Simulation summary

rhombohedral CaIrF₆ (R3̄) was studied in derived from the RPA on formation and cohesion (on r2SCAN's orbitals), where its formation energy per fluorine atom in the random phase approximation equals -3.28 eV. Within derived from the RPA on formation and cohesion (on r2SCAN's orbitals), PbSiF6 (R-3) is found to have a formation energy per fluorine atom in the random phase approximation of -4.07 eV.